DFT results

Q: What does DFT (PBEsol) give for trigonal CdNa2STe [P3m1] (remark: without LO-TO splitting)?
A: The highest zone-center phonon frequency is 252 cm-1.

Task: estimate the DFT (PBEsol) result for monoclinic MoZr2N3 [C2/m] (remark: without LO-TO splitting).
Answer: highest zone-center phonon frequency 645 cm-1

Q: What does MACE-MPA-0 (machine-learned potential) give for monoclinic Pd3Mg2As2 [C2/m] (remark: doubtful: it relaxed to a cell whose proportions differ from the given one's by over 8%; without LO-TO splitting)?
A: The highest zone-center phonon frequency is 228 cm-1.

Task: estimate the DFT (PBEsol) result for ScHfIrPd [F-43m] (remark: without LO-TO splitting).
Answer: highest zone-center phonon frequency 236 cm-1

Q: What does PET-OMat-S (machine-learned potential) give for tetragonal TaFePb2O6 [I4/m] (remark: not the ground state; without LO-TO splitting)?
A: The highest zone-center phonon frequency is 743 cm-1.

Task: estimate the PET-OMAD-S (machine-learned potential) result for tetragonal Sn2Ca4N [I41/amd] (remark: without LO-TO splitting).
Answer: highest zone-center phonon frequency 393 cm-1

Task: estimate the DFT (PBEsol) result for Ta2Rh2In [I4/mmm] (remark: without LO-TO splitting).
Answer: highest zone-center phonon frequency 201 cm-1

Q: What does DFT (PBEsol) give for trigonal AgMgCl3 [P-31m] (remark: without LO-TO splitting)?
A: The highest zone-center phonon frequency is 303 cm-1.

Q: What does DFT (PBEsol) give for KGeO6I [P312] (remark: without LO-TO splitting)?
A: The highest zone-center phonon frequency is 688 cm-1.

Q: What does SevenNet-0 (machine-learned potential) give for hexagonal Nb2TiN3 [P-6m2] (remark: without LO-TO splitting)?
A: The highest zone-center phonon frequency is 649 cm-1.

Task: estimate the r2SCAN meta-GGA result for AuAgSn2 [P21/m] (remark: doubtful: it relaxed to a cell whose proportions differ from the given one's by over 8%; without LO-TO splitting).
Answer: highest zone-center phonon frequency 134 cm-1

Q: What does DFT (PBEsol) give for NiIn6Bi2 [P-62m] (remark: without LO-TO splitting)?
A: The highest zone-center phonon frequency is 156 cm-1.

Task: estimate the PET-MAD-S 1.6 (machine-learned potential) result for trigonal CdAgNaSe2 [P3m1] (remark: without LO-TO splitting).
Answer: highest zone-center phonon frequency 166 cm-1

Task: estimate the PET-OMAD-S (machine-learned potential) result for tetragonal Ga2InTe4 [I-42m] (remark: doubtful: it relaxed to a cell whose proportions differ from the given one's by over 8%; without LO-TO splitting).
Answer: highest zone-center phonon frequency 188 cm-1

Q: What does DFT (PBEsol) give for orthorhombic ZnCd2S2Te [Imm2] (remark: without LO-TO splitting)?
A: The highest zone-center phonon frequency is 279 cm-1.

Q: What does DFT (PBEsol) give for Ca4Pd2N [I4/mmm] (remark: without LO-TO splitting)?
A: The highest zone-center phonon frequency is 408 cm-1.

Q: What does GAM give for cubic Fr2Se [Fm-3m] (remark: without LO-TO splitting)?
A: The highest zone-center phonon frequency is 72 cm-1.

Q: What does DFT (PBEsol) give for tetragonal AlHf8 [I4/mmm] (remark: without LO-TO splitting)?
A: The highest zone-center phonon frequency is 258 cm-1.

Q: What does PET-OMat-S (machine-learned potential) give for hexagonal NbNiP2 [P63/mmc] (remark: without LO-TO splitting)?
A: The highest zone-center phonon frequency is 360 cm-1.

Task: estimate the MACE-MPA-0+D3(BJ) (machine-learned potential) result for monoclinic AlCuSeTe [Cc] (remark: without LO-TO splitting).
Answer: highest zone-center phonon frequency 335 cm-1

Task: estimate the DFT (PBEsol) result for orthorhombic Y2Ge3 [Immm] (remark: without LO-TO splitting).
Answer: highest zone-center phonon frequency 240 cm-1

Q: What does SevenNet-l3i5 (machine-learned potential) give for tetragonal AuMn2Zr3 [P4/mmm] (remark: without LO-TO splitting)?
A: The highest zone-center phonon frequency is 222 cm-1.

Q: What does r2SCAN meta-GGA give for Ni6GeTe2 [I4mm] (remark: without LO-TO splitting)?
A: The highest zone-center phonon frequency is 278 cm-1.

Q: What does DFT (PBEsol) give for tetragonal ZnCuHf4 [P4/mmm] (remark: without LO-TO splitting)?
A: The highest zone-center phonon frequency is 173 cm-1.